First-principles data

Compound	Space group	Method	Remark	Formation energy [eV per atom]
Rb₂Sb₂SSe₃	P1, triclinic	r2SCAN+D3(BJ)	doubtful: it includes the strain energy of another functional's geometry	-0.83
NaRb₂P	P6₃/mmc, hexagonal	AM05	-	-0.29